With HSE12s, we obtain for Hf3ZrCo4Ni4In4 (space group P-43m) a magnetic moment of 0.5 μB/atom. Calculations on Pd2Au2Ag3 (space group C2/m) with DFT (r2SCAN) yield a unit cell dimension a of 9.026 Å, a unit-cell parameter b of 4.078 Å, a c-axis lattice parameter of 6.374 Å, a ρ of 13.31 g/cm3, an average nearest-neighbour interatomic distance of 2.822 Å and a ∠(a, c) of the conventional cell of 98.32 °. Calculations on Hg_Ga (site 2 of 3) in Ag3Ga2AlSe6 (space group I-4) (1 of 4 replaced) with r2SCAN+D4 (remark: doubtful) yield a total magnetic moment per cell of 0.000 Bohr magnetons and a highest spin moment of any atom of 0.000 Bohr magnetons. With hybrid DFT (HSE06), we obtain for a two-dimensional structure of NiC4N2H8O4 (space group C2/m) (N = 2 layers) an electron band mass of 2.93 m0.